Task: estimate the PET-MAD-S 1.6 (machine-learned potential) result for BaCaSn (space group Pnma, #62).
Answer: formation energy -0.8 eV per atom

Task: estimate the DFT (r2SCAN) result for Sc2InAl2N5 (space group R3m, #160).
Answer: formation energy -1.3 eV per atom

Q: What does SevenNet-0 (machine-learned potential) give for Ti2Ta3 (space group R-3m, #166)?
A: The formation energy is 0.0 eV per atom.

Q: What does PBEsol+D3 give for CaGa2Se2Te2 (space group Cccm, #66) (remark: doubtful: it includes the strain energy of another functional's geometry)?
A: The formation energy is -0.8 eV per atom.

Task: estimate the r2SCAN+rVV10 result for Ti4Mo (space group I4/m, #87).
Answer: formation energy 0.0 eV per atom

Q: What does DFT (r2SCAN) give for CdZnGe2Bi4 (space group I-4)?
A: The formation energy is 0.1 eV per atom.

Q: What does DFT (LDA) give for YScIn2N4 (space group P4mm, #99) (remark: doubtful: it includes the strain energy of another functional's geometry)?
A: The formation energy is -1.1 eV per atom.

Task: estimate the DFT (LDA) result for ScAl2N3 (space group Imm2, #44).
Answer: formation energy -1.7 eV per atom

Task: estimate the DFT-PBEsol result for In3NSb2 (space group I-4m2, #119).
Answer: formation energy 0.2 eV per atom

Q: What does RPA@r2SCAN give for CsSrCO3F (space group P-6m2)?
A: The formation energy is -2.6 eV per atom.

Task: estimate the DFT-PBEsol result for ScZrCu2 (space group P4mm).
Answer: formation energy -0.1 eV per atom

Q: What does PET-OMAD-S (machine-learned potential) give for B3PAsSb (space group Cm, #8)?
A: The formation energy is 0.0 eV per atom.

Q: What does DFT (r2SCAN) give for Lu2CN2O2 (space group P63/mmc, #194)?
A: The formation energy is -2.4 eV per atom.

Q: What does DFT-PBEsol give for YInSc2Te2 (space group P4mm, #99)?
A: The formation energy is -0.7 eV per atom.

Q: What does DFT (LDA) give for HfTa3CN3 (space group Pm-3m, #221)?
A: The formation energy is -1.4 eV per atom.

Task: estimate the BEEF-vdW result for In2AlAs2Bi (space group Imm2, #44).
Answer: formation energy -0.1 eV per atom